DFT results

DFT-r2SCAN run on tetragonal Nb3Hg3O9Se in No. 122 finished: volume = 14 Å³ per atom